single Zn atom on a suspended 1T-PtSe2 monolayer containing a single Pt vacancy, adatom arriving from the upper side, at its relaxed position; r²SCAN+rVV10; Zn Bader charge: 0.49 e; Hirshfeld moment on Zn: 0.00 Bohr magnetons; total magnetic moment: 0.0 Bohr magnetons; shortest zinc–selenium distance: 2.52 angstrom
OH-terminated amorphous InGaZnO4 (6.9 OH nm⁻²), surface Zn atom (bonded to 4 O; 2.6 Å below the adsorbate-free surface's top heavy atom) beside intact adsorbed HF, adsorbed at a surface density of 0.86 × 10¹⁴ per cm²; r²SCAN on r²SCAN+rVV10 geometries (remark: one small patch, and a learned potential made the glass; the surface is metastable, as it has a lower form; at best metastable, as a reacted form is lower; a bond of the surface opens); initial-state Bader charge of Zn (no core hole): 1.30 e; Bader atomic charge q(Zn) in the core-hole final state, hole charge counted: 1.90 e
Ta-site Zn in amorphous Ta40W35Si25, mean value over the sites sampled; r2SCAN meta-GGA (remark: a learned potential made the glass); Zn Bader charge: -0.01 e; Bader atomic volume of Zn: 12.8 Å^3; magnetic moment on Zn: 0 Bohr magnetons; first-neighbour distance of the Zn atom: 2.49 angstrom
NbN (P-6m2), Zn migration by the interstitial mechanism; r2SCAN meta-GGA; Q_Bader(Zn), lowest-energy state: 0.16 e; magnetic moment of the zinc atom in the minimum-energy configuration: 0 Bohr magnetons; ground-state relaxation volume: 15.8 Å^3; minimum Zn-N distance in the ground state: 1.87 angstrom; minimum Zn-Nb distance in the ground state: 2.38 angstrom